Calculated properties

Fe5Si (P-3m1) | HSE06 | calculated band gap 0.00 eV
SrCa2Te3 (P-3m1) | PBEsol (remark: without LO-TO splitting) | highest phonon wavenumber at q = 0 (without LO–TO splitting) 216 cm⁻¹
Sc5Ga3N8 (P2/m), Sn substituting for Ga (site 2 of 2), 1 in 6 | LDA (remark: doubtful: it includes the strain energy of another functional's geometry) | substitutional energy 1.44 eV
MgMnPd6 (I4mm), V_{Mg}^{0}, 32-atom simulation cell | HSE06 | maximum spin magnetic moment on a single atom 4.480 μ_B
UAs (Fm-3m), neutral As vacancy, 32-atom cell | r2SCAN | near-Fermi-level density of states (DOS, window half-width ≈ 0.4 eV) 1.399 states/eV per atom | spin polarization around the Fermi energy 65.13 % | net spin magnetization integrated over the cell 41.68 μ_B | maximum spin magnetic moment on a single atom 2.532 μ_B
MnFeCo2 (I-4m2), V_{Mn}^{0}, 32-atom simulation cell | HSE06 (remark: doubtful: the run may have ended in a false, metastable or unconverged electronic or spin state) | near-Fermi-level density of states (DOS, window half-width ≈ 0.4 eV) 0.265 states/eV per atom | spin polarization around the Fermi energy -31.87 % | net spin magnetization integrated over the cell 75.16 μ_B
Mg3Hf3Zr (P63/m), (0001) face, thickness t = 4.9 Å | r2SCAN | near-Fermi-level density of states (DOS, window half-width ≈ 0.2 eV) 1.086 states/eV per atom
Sc2GeTe (R-3m), Sc_{Ge}^{0}, 28-atom supercell, elemental reference states | r2SCAN | E_f 4.47 eV
LaCo2Ga5 (Immm), (010) face, thickness t = 6.8 Å | BEEF-vdW (remark: doubtful: it includes the strain energy of another functional's geometry) | surface energy per unit area 1.18 J/m2
Ti2Ir2In (P4/mbm) | PBEsol | near-Fermi-level density of states (DOS, window half-width ≈ 0.4 eV) 0.665 states/eV per atom
TiVSn2S8 (P2/m) | r²SCAN+D3(BJ) | near-Fermi-level density of states (DOS, window half-width ≈ 0.4 eV) 0.275 states/eV per atom | spin polarization around the Fermi energy 57.37 % | maximum spin magnetic moment on a single atom 1.106 μ_B
TaAs (P63/mmc), (10-10) face, thickness t = 8.7 Å | PET-OMat-S (machine-learned potential) | surface energy per unit area 1.30 J/m2
ScTiIrNi (F-43m), Pt_{Ni}, 1-in-8 replacement | optB86b-vdW | near-Fermi-level density of states (DOS, window half-width ≈ 0.4 eV) 0.908 states/eV per atom
HfNbAg (P4/nmm) | r²SCAN+SOC | near-Fermi-level density of states (DOS, window half-width ≈ 0.2 eV) 0.767 states/eV per atom
MoFeRhNi (I-4m2), V_{Fe}^{0}, 36-atom simulation cell | SOGGA11 | near-Fermi-level density of states (DOS, window half-width ≈ 0.4 eV) 0.959 states/eV per atom | spin polarization around the Fermi energy -17.20 % | net spin magnetization integrated over the cell 17.85 μ_B | maximum spin magnetic moment on a single atom 2.161 μ_B
Y2RuAgC (P4/mmm) | GAM | near-Fermi-level density of states (DOS, window half-width ≈ 0.4 eV) 0.511 states/eV per atom
SnPtGe (F-43m), (110) surface, 8.8 Å film | HSE06 | calculated band gap 0.00 eV
CuIn4AlSe8 (P-42m), S substituting for Se (next to 1 Cu and 2 In), 1 in 16 | LDA (remark: doubtful: it includes the strain energy of another functional's geometry) | substitutional energy -0.27 eV
BaCo2S3 (Cmcm), Se_{S} (4-fold site), 1-in-12 replacement | HSE03 | net spin magnetization integrated over the cell 23.95 μ_B | maximum spin magnetic moment on a single atom 2.459 μ_B
KHO (P21/c), (010) face, thickness t = 7.9 Å | r2SCAN | electron affinity (EA) 0.67 eV
Y3GeTe2 (P-3m1) | HSE12 | near-Fermi-level density of states (DOS, window half-width ≈ 0.4 eV) 0.266 states/eV per atom
SbP (P-1), sheet, 2 layers | HSE06+D3(BJ) | near-Fermi-level density of states (DOS, window half-width ≈ 0.2 eV) 0.112 states/eV per atom
Mo2SeTe3 (P2/m), sheet, 4 layers | rVV10 | calculated Eg^dir 0.889 eV
Ag6TaNbTe8 (P-4m2), Pb substituting for Ag (site 1 of 3), 1 in 12 | LDA (remark: doubtful) | net spin magnetization integrated over the cell 0.315 μ_B | maximum spin magnetic moment on a single atom 0.097 μ_B
In3Ga2P2Sb3 (C2), Ni substituting for Ga, 1 in 6 | LDA (remark: doubtful: it includes the strain energy of another functional's geometry) | substitutional energy 1.46 eV
Cd3SSeTe (Cc) | r²SCAN+D4 | heat of formation -0.70 eV/atom
L21 TiCo2Al, Mo_{Ti}, 1-in-8 replacement | PBEsol+DMFT | largest long-lived d-shell local moment in the paramagnetic state 0.469 μ_B | max. d-shell μ_inst 1.732 μ_B
CuIn (I4/m) | r²SCAN+SOC | near-Fermi-level density of states (DOS, window half-width ≈ 0.4 eV) 0.344 states/eV per atom
rhombohedral perovskite LaCuO3, Zn_{Cu}, 1-in-8 replacement | r2SCAN | near-Fermi-level density of states (DOS, window half-width ≈ 0.4 eV) 0.239 states/eV per atom
W3S4Te2 (Cm), Bi_{Te} (site 1 of 2), 1-in-6 replacement | TASK | net spin magnetization integrated over the cell 0.989 μ_B | maximum spin magnetic moment on a single atom 0.262 μ_B
Li6CoO4 (P42/nmc), Mn substituting for Li (site 2 of 2), 8.33% Mn | PBEsol | net spin magnetization integrated over the cell 10 μ_B | maximum spin magnetic moment on a single atom 3.453 μ_B
La6RhCo (R-3), Ru substituting for Rh, 1 in 4 | PBEsol | substitutional energy 0.72 eV